Computed values

Task: estimate the LDA result for V2SSe2 in P-3m1.
Answer: density of states within about 0.2 eV of the Fermi level 0.842 states/eV per atom, spin polarisation near the Fermi level 54.39 % and largest spin moment on one atom 1.705 μB

Q: What does PBE give for Fe4Co2PtNi in C2/m (+2% biaxial strain in the (001) plane, other dimensions held)?
A: The density of states within about 0.2 eV of the Fermi level is 0.956 states/eV per atom, the spin polarisation near the Fermi level is -66.56 %, the largest spin moment on one atom is 2.709 μB, the energy relative to the unstrained cell is 13.28 meV/atom and the mean in-plane stress, positive in tension is 8.400 GPa.

Task: estimate the PBEsol result for TaSi3C2Ge2 in Pm (uniaxial strain ε = +1.6% along [100]).
Answer: density of states within about 0.2 eV of the Fermi level 0.184 states/eV per atom

Q: What does PBEsol give for hafnium titanium iridium silicide (HfTi2IrSi4) in Pm?
A: The density of states within about 0.2 eV of the Fermi level is 0.498 states/eV per atom.

Q: What does vdW-DF-cx give for hafnium zirconium titanium nitride (HfZr2Ti2N5) in R3m (biaxially strained by -1.5% in the (0001) plane)?
A: The density of states within about 0.2 eV of the Fermi level is 0.354 states/eV per atom.

Task: estimate the PBE+D3(BJ) result for In4P3Cl3 in P-1 (-2% biaxial strain in the (001) plane).
Answer: density of states within about 0.2 eV of the Fermi level 0.305 states/eV per atom, energy relative to the unstrained cell 4.067 meV/atom and mean in-plane stress, positive in tension -1.350 GPa

Task: estimate the TPSS result for InAlB2Sb4 in Cm (-1% biaxial strain in the (001) plane).
Answer: density of states within about 0.2 eV of the Fermi level 0.124 states/eV per atom

Task: estimate the LAK result for ordered Ta0.5Nb0.5Co3 in P4/mmm.
Answer: density of states within about 0.2 eV of the Fermi level 0.577 states/eV per atom